Calculations on monoclinic ordered Mg0.5Cd0.25Zn0.25O (space group Cm, No. 8) with HSE06 yield a calculated widest DOS gap near the Fermi level EF of 2.765 eV and a calculated electronic gap between occupied and empty levels of 2.765 eV.
With MS-PBEl, we obtain for neutral v_Co in trigonal CoNbP (space group P31m, No. 157) (supercell size: 27 atoms) a DOS within ~0.4 eV of EF of 0.722 states/eV per atom.
With SevenNet-0 (machine-learned potential), we obtain for the (11-20) surface of Ag5Al3 (space group R3m) (4.4 Å film) (remark: doubtful: the cells may differ in a second way, such as a distortion that only some of them made, so their differences needn't come from the stated change) a γ_surf of 0.87 J/m^2.
Calculations on orthorhombic AlMg2NaSe2S2 (space group Fmm2, No. 42) with MACE-MPA-0 (machine-learned potential) yield a Hill shear modulus of 14.07 GPa, a Young's modulus (Voigt–Reuss–Hill average) of 37.87 GPa, a highest Γ-point phonon frequency of the simulation cell of 405.2 1/cm, a formation energy referenced to the I-42m phases of NaMg2AlS4 and NaMg2AlSe4 of 10.53 meV per atom, a Voigt-Reuss-Hill Poisson ratio ν_VRH of 0.346 and an aggregate compressional wave velocity VP of 4.743 km/s.
With PBEsol+DMFT, we obtain for Cr_Au in blue gold (In2Au) (1 in every 8 substituted) a maximum dynamically screened moment of a d shell in the paramagnetic state of 4.089 μB and a largest instantaneous d-shell moment m_inst of 4.209 μB.
With MACE-MPA-0 (machine-learned potential), we obtain for trigonal AlMn2O6 (space group P-31m, No. 162) a minimum optical phonon frequency ω_min at the Γ point (imaginary modes negative) of 213.6 1/cm.
Calculations on the trigonal Ca7Ba2 (0001) surface (space group P-31m, No. 162) (slab thickness = 9.7 Å) with r²SCAN yield a work function Φ of 2.86 eV.
With GGA-PBEsol, we obtain for Sc2FeC2 (space group C2/m) a compression modulus of 143 GPa.
With HSE06, we obtain for monoclinic AgCuNa10As4 (space group P2/m, No. 10) a calculated band-gap energy of 0.99 eV.
With AM05, we obtain for orthorhombic Mn4ScLuC4 (space group F222, No. 22) a DOS within ~0.4 eV of EF of 0.729 states/eV per atom.
Calculations on Cu substituting for Ta in LaTaO4 (space group Cmc21) (1 in 4) with GW (G0W0 from r²SCAN) yield a calculated widest DOS gap near the Fermi level EF of 3.037 eV and a calculated electronic gap between occupied and empty levels of 1.288 eV.
With HSE06, we obtain for a neutral Au vacancy (4-fold site) in La2RhAu3Zn4 (space group P-4m2) (30-atom cell, from the pure elements) (remark: doubtful: it includes the strain energy of another functional's geometry) a formation energy E_f of 1.03 eV.
Calculations on neutral v_O (site 5 of 5) in triclinic H2CuSeO5 (space group P-1, No. 2) (supercell size: 36 atoms) with GGA-PBEsol yield a highest spin moment of any atom of 0.662 μB.
Calculations on the (010) surface of RuRhPtAl3 (space group Amm2) (4.2 Å film) with mBEEF yield a work function Φ of 4.99 eV.
With r²SCAN, we obtain for neutral Va_Ta (5-fold site) in tetragonal VTa2C2Si (space group I4mm, No. 107) (30-atom cell, μi = μi(pure element)) a formation energy E_f of 4.65 eV.
Calculations on hexagonal Hf5Si3 (space group P63/mcm, No. 193) with SCAN+rVV10 yield a DOS within ~0.4 eV of EF of 0.460 states/eV per atom.